| formula | space group | system | functional | remark | result |
|---|---|---|---|---|---|
| amorphous phase of In-Ga-Zn-O with 1:1:2 cation stoichiometry | - | O atom (bonded to 1 In, 1 Ga and 1 Zn; 3.90 Å from the defect) at an O vacancy (charge +2; the missing O was bonded to 1 In and 2 Zn; nearest metals Zn at 2.0 Å, Zn at 2.4 Å, In at 2.7 Å, Ga at 3.1 Å and Ga at 3.5 Å) | r2SCAN meta-GGA | such values missed their lab check; a learned potential made the glass | ¹⁷O quadrupolar coupling constant C_Q 5.78 MHz; asymmetry parameter of the nuclear quadrupole interaction 0.31 |
| monoclinic ZrO2 | P21/c | Ca on Zr's site next to N on O's site, charge +2, spin 1/2, on the O site with 3 Zr at a mean 2.09 Å, about C1 symmetry, nucleus: O with 1 N at 1.37 Å and 3 Zr at 2.27 to 2.39 Å, 1.37 Å from the atom with the most spin | r2SCAN on HSE06 geometries | - | e²qQ/h for ¹⁷O -12.1 MHz; spin-up minus spin-down electron count in the atom's Voronoi cell 0.113 electrons |
| Al(N(CH3)2)2 adsorbed on Al/Cu-terminated η2-CuAl(001) (axes b < c < a) | - | - | rev-vdW-DF2 | - | adsorption-induced work function change at a coverage of one adsorbate per 1.23 nm² -0.83 eV; highest harmonic vibrational frequency of the adsorbate 2997 cm^-1 |
| HfSiO4 | I41/amd | Y on Hf's site, charge 0, spin 1/2, about C1 symmetry, nucleus: Si with 4 O at 1.61 to 1.66 Å, 2.91 Å from the atom with the most spin | HSE06 hybrid DFT | the defect's images may have set the spin's place | spin-up minus spin-down electron count in the atom's Voronoi cell -0.004 electrons; s contribution to the site's PAW-sphere spin magnetisation -0.001 electrons; N_p↑ − N_p↓ in the atom's PAW sphere -0.003 electrons |
| a-Ga2O3 | - | O atom (bonded to 3 Ga; 2.60 Å from the defect) at an O vacancy (charge +2; the missing O was bonded to 3 Ga; nearest metals Ga at 1.7 Å, Ga at 2.0 Å, Ga at 2.8 Å, Ga at 3.3 Å and Ga at 3.3 Å) | HSE06 on r2SCAN geometries | such values missed their lab check; a learned potential made the glass; includes a lasting rearrangement of the glass | ¹⁷O quadrupolar coupling constant C_Q 5.68 MHz |
| SiIOCH3 adsorbed on Si-terminated HfSi(210) (axes b < c < a) | - | - | rev-vdW-DF2 | this method missed its lab check | E_form relative to CH4, H2O, SiH4, HI and H2 gases -1.99 eV |
| HCOOH adsorbed on bare Ni(111) | - | coverage 1.20 per nm², intact | vdW-DF2 | the same calculation in r2SCAN+rVV10 missed its lab check | binding energy to the surface (negative if bound) -0.46 eV |
| alpha-quartz SiO2 | P3221, no. 154 | S-Ga pair (S_O–Ga_Si), charge +2, spin 1/2, about C1 symmetry, nucleus: S with 1 O at 1.58 Å and 1 Si at 2.35 Å, part of the defect and with the most spin | PBEsol on HSE06 geometries | the isotropic part lacks core polarization | ³³S hfcc a_iso 22.0 MHz; b(³³S) [A∥ = a + 2b] 72.8 MHz |
| an O vacancy with added F near the interface of Al2O3 on GaN(0001) | - | 1.1 Å into the amorphous Al2O3 from interface 2, the N face, (000-1), of GaN against Al2O3 | r2SCAN meta-GGA | one site in one model; a nearby site is lower; a lower state of another sort isn't counted; a lower structure may be missing; not checked against measurements | F binding energy E_b (free-atom reference, E_F at the GaN VBM, positive = bound) 6.50 eV |
| a free-standing (001) film of 6 cation layers cut from antipolar orthorhombic (Pbca) Hf0.5Zr0.5O2 | - | indexed on a 10.0 × 5.2 × 5.1 Å cell, Hf and Zr in alternate planes, at +3% biaxial strain, bare | r2SCAN+rVV10 | not checked against measurements; it may have no barrier to the lower form; only metastable | d_1,2 (cation layers numbered from the higher-E_vac surface) 2.520 Å; d_2,3 (cation layers numbered from the higher-E_vac surface) 2.540 Å; d_3,4 (cation layers numbered from the higher-E_vac surface) 2.543 Å; d_4,5 (cation layers numbered from the higher-E_vac surface) 2.535 Å; d_5,6 (cation layers numbered from the higher-E_vac surface) 2.510 Å |
| F-doped anatase TiO2 (I41/amd) with 0.781% of the O sites substituted (4.6×10²⁰ cm⁻³) | - | without spin-orbit coupling, periodic arrangement of neutral dopant atoms, undoped bulk r2SCAN cell dimensions | r2SCAN meta-GGA | the same calculation in HSE06 missed its lab check | calculated bandgap shift upon doping, measured between the host-like band edges 0.039 eV |
| Ti2N | P42/mnm | interstitial Cr | r2SCAN meta-GGA | - | Cr magnetic moment 0 μ_B; relaxation volume ΔV_rel 9.6 Å^3; minimum Cr-Ti distance 1.94 Å; minimum Cr-N distance 2.16 Å |
| rock salt AlN with In on 16.7% of the cation sites and Gd on 16.7% of the cation sites | - | stress-free, one quasi-random Al32In8Gd8N48 cell | r2SCAN+rVV10 | the same calculation in HSE06 missed its lab check; 4f levels left out | calculated energy band gap (counting any defect levels) 2.54 eV |
| H-capped Si0.5Ge0.5(100)-(2×1) surface (one H per dimer atom) to which 13.1 O per nm² have been added | - | recoil ejection of SiO from the surface, SiO kicked as a unit along the outward surface normal, shared ligands included, bound by 3 Si-O and 1 O-Si bonds, Si 4.83 Å below the topmost atom, 1.22 nm² supercell, T = 0 K | HSE06 on r2SCAN geometries | not checked against measurements | unrelaxed removal energy of neutral SiO (all atoms fixed) 16.39 eV |
| H/Si(100)-(2×1) (1 ML, one H per dimer atom) | - | V atom (in C6H18N3V; bonded to 3 N, and to Si of the surface) of the adsorbed product of the step Si-H* + V(NMe2)4 → Si-V(NMe2)3* + HNMe2, surface concentration Γ = 0.85 nm⁻² | HSE06 ΔSCF on r2SCAN+rVV10 geometries | not checked against measurements; the product may have lower forms; about the mean of a spin-split line; less sure for a transition metal in a compound | V 2p3/2 core-level shift relative to V bonded to O and 3 Cl in gas-phase VOCl3 -6.47 eV |
| interstitial H in non-crystalline In-La oxide of metal ratio In:La = 5:1 | - | - | r2SCAN meta-GGA | a learned potential made the glass; not checked against measurements; leaves out levels buried in the valence band; some of its traps are shallow in r2SCAN, and may ionise in a larger cell | site-to-site standard deviation of the filled KS defect state, q = -1, hydroxyl plus two trapped electrons 0.27 eV |
| wurtzite ZnO | P63mc | In on Zn's site next to Na on Zn's site, charge 0, atom: In with 4 O at 2.02 to 2.09 Å, part of the defect | r2SCAN ΔSCF | such values missed their lab check, which had only other elements | In 3d BE shift referenced to the indium-on-zinc defect with charge +1 -0.50 eV; In 3d initial-state CLS vs. In_Zn (q = +1) -0.51 eV; final-state component of the In 3d CLS (vs. In_Zn with q = +1) 0.01 eV |
| W(CH3)6 + N2H4 → W(NH2NH)(CH3)5 + CH4 TS (protolysis, gas phase) | - | singlet reaction channel | ωB97X-D3(BJ) | - | bond-forming H···C distance 1.48 Å; BO_Mayer(H–C) of the forming bond 0.40 |
| IrO2 | P42/mnm, no. 136 | Au solute, chemical potentials bounded by the elemental phases or spontaneous vacancy formation, competing compounds not considered | optB86b-vdW on r2SCAN geometries | not checked against measurements; this route is in doubt | equilibrium activation energy for diffusion by the interstitial mechanism, relative to its most stable site (Ir-rich limit) 3.65 eV; equilibrium activation energy for diffusion by the interstitial mechanism, relative to its most stable site (O-rich limit) 6.49 eV |
| amorphous In-Ga oxide (In:Ga = 2:1) | - | O atom (bonded to 2 In and 1 Ga; 3.89 Å from the defect) at an O vacancy holding one H (charge +1; as H on metal; the missing O was bonded to 1 In and 2 Ga; nearest metals Ga at 1.9 Å, Ga at 2.5 Å, In at 2.6 Å, In at 2.9 Å and Ga at 3.6 Å) | HSE06 on r2SCAN geometries | such values missed their lab check; a learned potential made the glass | ¹⁷O quadrupolar coupling constant C_Q 5.82 MHz |
| MgAl2O4 spinel | Fd-3m, no. 227 | Ru-on-Mg substitution (Ru_Mg) | DD-RSH-CAM | - | E_ZPL (hole capture, initial charge 0) 4.62 eV; E_rel (h⁺ capture at q = 0) 1.05 eV; mean energy of the phonons coupled to hole capture by a centre of charge 0 93 meV; lower bound on the Huang–Rhys factor S for hole capture in charge state 0 11.3; classical activation energy for non-radiative capture of a hole by the defect with charge 0 3.05 eV; emission peak energy for radiative hole capture in charge state 0 3.58 eV |
| Cu | Fm-3m, no. 225 | ordered Cr-for-Cu substitution (1 per 16 Cu sites), neutral Im-3m Cu15Cr cell, [110] uniaxial tensile loading, all other stresses relaxed to zero | r2SCAN meta-GGA | not checked against measurements; earlier instabilities weren't tested | theoretical tensile strength, taken at the first true-stress peak 5.07 GPa; critical engineering strain ε_c at peak tensile stress 7.5 %; ideal tensile strength change (σ_alloy − σ_host)/σ_host -6.7 % |
| WSi2 | I4/mmm, no. 139 | missing Si atom (V_Si) | r2SCAN + transition-state theory with r2SCAN vibrations | this method missed its lab check on diffusion in compounds | log10 D_d ∥ c (defect diffusivity in cm²/s, T = 300 °C) -12.9 |
| Au | Fm-3m, no. 225 | cobalt on the gold sublattice at the γ_us configuration for (111) slip by 1/6[11-2] | PBEsol on r2SCAN geometries | not checked against measurements | E_seg at the site nearest the fault plane, negative for binding 0.103 eV; minimum segregation energy among sites near the fault, negative if attractive 0.007 eV |